DFT results

Co8RhPt [P4/m], +1% (001) biaxial strain by PBEsol (remark: doubtful) → elastic strain energy 1.780 meV per atom
Hg3Sc2Sb4 [P-43m], +1.2% uniaxial strain parallel to [110] by PET-MAD-S 1.6 (machine-learned potential) → elastic strain energy 0.724 meV per atom, axial stress under uniaxial loading (tensile positive) 0.562 GPa
Cu3Mo13 [Amm2], +0.75% shear strain between [100] and [001] by EAM (force field) → elastic strain energy 0.271 meV per atom, shear stress 0.758 GPa
FeSi-type chromium monosilicide, +3% (111) biaxial strain by PBEsol → elastic strain energy 26.70 meV per atom, average in-plane stress (tensile positive) 11.42 GPa
C16H24Cl2N2O4 [P-1], +1% (001) biaxial strain by PET-OMAD-S+D3(BJ) (machine-learned potential) → elastic strain energy 0.080 meV per atom, average in-plane stress (tensile positive) 0.176 GPa
Cu2HgSiO4 [Pmn21], -2.25% uniaxial strain along [010], other dimensions held by BEEF-vdW → elastic strain energy 2.154 meV per atom, axial stress under uniaxial loading (tensile positive) -2.101 GPa
Ga2AuAgSe4 [I-4], +2.25% uniaxial strain parallel to [100] by PBEsol → elastic strain energy 1.342 meV per atom, axial stress under uniaxial loading (tensile positive) 0.811 GPa
BaCaCuZn4Ge3 [P-4m2], +1.5% biaxial strain in the (001) plane by PET-OMat-S (machine-learned potential) → elastic strain energy 1.471 meV per atom, average in-plane stress (tensile positive) 0.752 GPa
Pb3SnSe2Te2 [P4/mmm], +1.5% uniaxial strain along [110], other dimensions held by MS1 → elastic strain energy 2.434 meV per atom, axial stress under uniaxial loading (tensile positive) 1.688 GPa
Ti3Si5C8 [P3m1], -1% (11-20) biaxial strain by MACE-MPA-0 (machine-learned potential) → elastic strain energy 2.169 meV per atom, average in-plane stress (tensile positive) -3.027 GPa
Ta2Ba4O9 [P63/m], uniaxial ε_[1-100] = +2.4%, ε⊥ = 0 by PBEsol → elastic strain energy 3.780 meV per atom, axial stress under uniaxial loading (tensile positive) 3.211 GPa
InAl5P2As4 [P3m1], +2% uniaxial strain parallel to [1-100] by GFN1-xTB (tight binding) → elastic strain energy 1.948 meV per atom, axial stress under uniaxial loading (tensile positive) 1.471 GPa
BaZrO3 [I4/mcm], +2.25% shear strain between [110] and [001] by rigid-ion Morse (force field) (remark: doubtful) → elastic strain energy 1.935 meV per atom, shear stress 1.865 GPa
MoTa7 [R-3m], uniaxial ε_[1-100] = +3.6%, ε⊥ = 0 by PET-OMat-S (machine-learned potential) → elastic strain energy 16.30 meV per atom, axial stress under uniaxial loading (tensile positive) 7.894 GPa
Mn2WB4 [Immm], (010)-plane biaxial strain: +4.5%, cell clamped out of plane by r²SCAN (remark: doubtful) → elastic strain energy 63.00 meV per atom, average in-plane stress (tensile positive) 22.80 GPa
HfScIr2 [P42/mmc], +3.6% uniaxial strain along [100], other dimensions held by PBEsol → elastic strain energy 12.96 meV per atom, axial stress under uniaxial loading (tensile positive) 7.730 GPa
Ni2In [Cmcm], +3% uniaxial strain along [100] by PET-MAD-S 1.6 (machine-learned potential) → elastic strain energy 2.921 meV per atom, axial stress under uniaxial loading (tensile positive) 2.426 GPa
Al2Co3 [P4/mmm], (001)-plane biaxial strain: +1.5%, cell clamped out of plane by PBEsol → elastic strain energy 6.425 meV per atom, average in-plane stress (tensile positive) 5.865 GPa
Mn6Te5S [R3], uniaxial ε_[11-20] = +1.6%, ε⊥ = 0 by PET-OMat-S (machine-learned potential) (remark: doubtful: it relaxed to a cell whose proportions differ from the given one's by over 8%) → elastic strain energy 1.422 meV per atom, axial stress under uniaxial loading (tensile positive) 1.269 GPa
carbon disulphide [P42/mnm], +1.5% (001) biaxial strain by rVV10 → elastic strain energy 0.161 meV per atom, average in-plane stress (tensile positive) 0.105 GPa
double perovskite tricalcium tungstate, (100)-plane biaxial strain: +1.5%, cell clamped out of plane by r²SCAN → elastic strain energy 4.979 meV per atom, average in-plane stress (tensile positive) 4.387 GPa
corundum-type Mg4Ta2O9 [P-3c1], +1.5% biaxial strain in the (0001) plane by PBEsol → elastic strain energy 4.831 meV per atom, average in-plane stress (tensile positive) 5.018 GPa
NbW5Ta6 [Immm], -1.5% (001) biaxial strain by PBEsol (remark: doubtful) → elastic strain energy 8.061 meV per atom
Al2InAs3 [Cmc21], +0.75% uniaxial strain along [001] by MACE-MPA-0 (machine-learned potential) → elastic strain energy 0.505 meV per atom, axial stress under uniaxial loading (tensile positive) 0.854 GPa